{"compound": "amorphous Ga₂O₃", "system": "Ga atom (bonded to 4 O; 3.13 Å from the defect) at an O vacancy with one H 2.1 Å away (charge -1; as H on metal; the missing O was bonded to 3 Ga; the metals nearest to the vacant site are Ga at 1.4 Å, Ga at 1.6 Å, Ga at 2.2 Å, Ga at 3.2 Å and Ga at 3.6 Å)", "method": "HSE06 on r²SCAN geometries", "remark": "such values missed their lab check; a learned potential made the glass; metals trap two of the electrons", "gallium-71 quadrupolar coupling C_Q [MHz]": 31.0}
{"compound": "amorphous In-Ga-O with In:Ga = 1:2", "system": "Ga atom (bonded to 4 O at 1.81 to 1.87 Å), defect-free, melt-quenched sample 6", "method": "r²SCAN with semicore states", "remark": "such values missed their lab check; a learned potential made the glass", "gallium-71 quadrupolar coupling C_Q [MHz]": 18.7}
{"compound": "amorphous Ga-Zn-O with Ga:Zn = 5:1", "system": "Ga atom (bonded to 4 O; 3.38 Å from the defect) at interstitial H (charge +1; as a hydroxyl; nearest metals Ga at 2.3 Å, Ga at 2.3 Å, Ga at 2.5 Å, Ga at 3.3 Å and Ga at 3.3 Å)", "method": "HSE06 on r²SCAN geometries", "remark": "such values missed their lab check; a learned potential made the glass", "gallium-71 quadrupolar coupling C_Q [MHz]": 19.7}
{"compound": "amorphous In-Ga-Zn oxide (In:Ga:Zn = 1:4:1)", "system": "Ga atom (bonded to 4 O; 3.77 Å from the defect) at interstitial H (charge +1; as a hydroxyl; nearest metals Ga at 2.5 Å, Ga at 2.6 Å, Ga at 2.6 Å, Ga at 3.1 Å and Ga at 3.2 Å)", "method": "DFT (r2SCAN)", "remark": "such values missed their lab check; a learned potential made the glass", "gallium-71 quadrupolar coupling C_Q [MHz]": 16.3, "quadrupolar asymmetry parameter η_Q": 0.23}
{"compound": "amorphous multicomponent oxide with In, Ga and Zn cations in a mole ratio of 1:2:1", "system": "Ga atom (bonded to 4 O at 1.81 to 1.90 Å), defect-free, melt-quenched sample 5", "method": "LAK on r²SCAN geometries", "remark": "such values missed their lab check; a learned potential made the glass", "gallium-71 quadrupolar coupling C_Q [MHz]": 24.8}
{"compound": "amorphous In-Ga-Zn oxide (In:Ga:Zn = 2:3:1)", "system": "Ga atom (with a share of the trapped electrons; neighbours O at 1.82, 1.87 and 1.99 Å; nearest metal In at 2.71 Å; 1.54 Å from the defect) at an O vacancy (charge 0; the missing O was bonded to 2 In and 1 Ga; nearest metals Ga at 1.5 Å, In at 1.7 Å, In at 2.5 Å, Ga at 2.8 Å and Zn at 3.1 Å)", "method": "DFT (r2SCAN)", "remark": "such values missed their lab check; a learned potential made the glass", "gallium-71 quadrupolar coupling C_Q [MHz]": 21.6, "quadrupolar asymmetry parameter η_Q": 0.08}
{"compound": "amorphous In-Ga-O with In:Ga = 2:1", "system": "Ga atom (bonded to 5 O at 1.88 to 2.11 Å), defect-free, melt-quenched sample 6", "method": "LAK on r²SCAN geometries", "remark": "such values missed their lab check; a learned potential made the glass", "gallium-71 quadrupolar coupling C_Q [MHz]": -19.5}
{"compound": "amorphous In-Ga-O with In:Ga = 1:1", "system": "Ga atom (bonded to 4 O; 3.36 Å from the defect) at interstitial H (charge -1; as H on metal; nearest metals In at 1.7 Å, Ga at 2.7 Å, In at 2.8 Å, Ga at 2.8 Å and Ga at 3.4 Å)", "method": "DFT (r2SCAN)", "remark": "such values missed their lab check; a learned potential made the glass; usually not the lowest form at this charge", "gallium-71 quadrupolar coupling C_Q [MHz]": -17.9, "quadrupolar asymmetry parameter η_Q": 0.44}
{"compound": "amorphous InGaZnO₄", "system": "Ga atom (bonded to 4 O; 3.91 Å from the defect) at an O vacancy with one H 2.2 Å away (charge -1; as H on metal; the missing O was bonded to 1 Ga and 2 Zn; the metals nearest to the vacant site are Zn at 1.6 Å, Ga at 1.7 Å, Zn at 1.7 Å, Zn at 2.7 Å and Zn at 3.3 Å)", "method": "HSE06 on r²SCAN geometries", "remark": "such values missed their lab check; a learned potential made the glass; it may ionize in a larger cell; metals trap two of the electrons, and in HSE06 such forms are almost never as stable as charge +1", "gallium-71 quadrupolar coupling C_Q [MHz]": -22.2}
{"compound": "amorphous Ga-Zn-O with Ga:Zn = 2:1", "system": "Ga atom (bonded to 4 O; 3.65 Å from the defect) at an O vacancy (charge 0; the missing O was bonded to 2 Ga and 1 Zn; nearest metals Zn at 1.5 Å, Ga at 1.6 Å, Ga at 1.8 Å, Ga at 3.1 Å and Ga at 3.3 Å)", "method": "DFT (r2SCAN)", "remark": "such values missed their lab check; a learned potential made the glass", "gallium-71 quadrupolar coupling C_Q [MHz]": 15.3, "quadrupolar asymmetry parameter η_Q": 0.62}
{"compound": "amorphous In-Ga-O with In:Ga = 1:5", "system": "Ga atom (neighbours O at 1.83, 1.83 and 1.84 Å; H at 1.67 Å; nearest metal Ga at 2.98 Å; 1.67 Å from the defect) at an O vacancy holding one H (charge +1; as H on metal; the missing O was bonded to 3 Ga; nearest metals Ga at 1.9 Å, Ga at 2.2 Å, Ga at 2.5 Å, Ga at 3.4 Å and Ga at 3.4 Å)", "method": "LAK on r²SCAN geometries", "remark": "such values missed their lab check; a learned potential made the glass; includes a lasting rearrangement of the glass; the sign means little, as η is near 1", "gallium-71 quadrupolar coupling C_Q [MHz]": 12.2, "quadrupolar asymmetry parameter η_Q": 0.88}
{"compound": "amorphous In-Ga-Zn oxide (In:Ga:Zn = 1:3:6)", "system": "Ga atom (bonded to 4 O at 1.82 to 1.88 Å), defect-free, quenched sample 8", "method": "LAK on r²SCAN geometries", "remark": "such values missed their lab check; a learned potential made the glass", "gallium-71 quadrupolar coupling C_Q [MHz]": 6.3}